beta-H2CoO2, two-dimensional (2D) nanosheet, 4L by rev-vdW-DF2 → cleavage energy 0.5 J/m2
tetragonal V3P(100) slab [I-4], 11.6 Å thick layer by HSE12s → calculated band-gap energy 0.0 eV
monoclinic Hg4CdMg2Te7 [Cm], neutral point defect V_{Hg} (site 1 of 4), periodic cell with 42 atoms by r²SCAN → mean radial displacement of the defect's first coordination shell (positive outward) -0.248 angstrom, maximum displacement of a host atom from its unrelaxed position 0.354 angstrom
rhombohedral BiZn2SbO6 [R-3], neutral point defect Zn_{Sb}, 40-atom host supercell, chemical potentials taken from the elemental phases by DFT-LDA (remark: doubtful: it includes the strain energy of another functional's geometry) → E_form 4.2 eV
monoclinic Ga2Si2O7(110) slab [C2/m], 14.5 Å thick layer by HSE → ionization energy 9.1 eV
orthorhombic BiAl2SbO8(010) slab [Cmmm], 9.8 Å thick layer by r²SCAN → ionization energy 7.9 eV
trigonal Co2Fe7(0001) slab [P-3m1], 7.3 Å thick layer by GGA-PBEsol → surface formation energy 3.3 J/m2
monoclinic WTa10 [C2/m] by GGA-PBEsol → frequency of the lowest Γ-point optical mode (negative values denote imaginary frequencies) 92.94 1/cm
tetragonal AlCa2Sr [P4/mmm] by DFT-LDA (remark: without LO-TO splitting) → highest Γ-point phonon frequency 220 1/cm
monoclinic Ga3InP2Sb2 [C2], point defect Sn_{In}, 1 out of 4 by DFT-LDA → calculated electronic gap between occupied and empty levels 0.000 eV
Sc6Al2CN [I4/mmm], Zn substituting for Al, 1 in 6 by r²SCAN → a-axis length 6.293 angstrom, c 8.897 angstrom, average of the 12 shortest interatomic distances from the doping site 3.132 angstrom, ΔV_atom/V_atom -0.154 %
tetragonal MnY2S4 [I41/amd], point defect Zr_{Y}, 1 out of 8 by BLYP (remark: doubtful: the moment doesn't fit the electron count, so bands are partly filled on this k-mesh) → total magnetization of the cell 19.11 μ_B, largest on-site spin moment 4.214 μ_B
GaAlO3 [Cm], neutral Al vacancy (site 3 of 3), 30-atom cell by GGA-PBEsol → total magnetization of the cell 3 μ_B, largest on-site spin moment 0.431 μ_B
cubic AuFe4Ta [F-43m] by revTPSS → average DOS within approximately ±0.4 eV of the Fermi level 0.853 states/eV per atom, spin polarization P close to the Fermi level -27.80 %, largest on-site spin moment 1.919 μ_B
cubic Pb3ScBa4O12 [Im-3m] by r²SCAN → average DOS within approximately ±0.4 eV of the Fermi level 0.664 states/eV per atom
Hf4ZrC4N [R3m], Sn substituting for Zr, 1 in 4 by GGA-PBEsol → average DOS within approximately ±0.4 eV of the Fermi level 0.172 states/eV per atom